Calculated properties

Crystal & Symmetry & System & Functional & Mean density of states in a window of roughly ±0.2 eV centred on EF [states/eV per atom] \\
\hline
Hf₂TiMoSi₄ & Pmmm & at p = 4 GPa & PW91 & 0.610 \\